crystal, space group, system, functional, electronic DOS in a window of about ±0.2 eV centered on the Fermi energy [states/eV per atom], DOS spin polarization near EF [%], largest local spin magnetic moment μ_spin [μ_B]
Ni₂Co₂Fe₃Mn, "Fmmm, No. 69", ε_biax = +1% in the (001) plane, DFT (LDA), 1.158, -63.11, 3.063